Computed values

According to PET-OMAD-S (machine-learned potential), GeSc2SeTe3 in Imm2 has a volume per atom of 26.9 Å3/atom.
At the DFT (PBEsol) level, ordered Mg₀.₅Zn₀.₅O in No. 123 shows a volume per atom of 9.5 Å3/atom.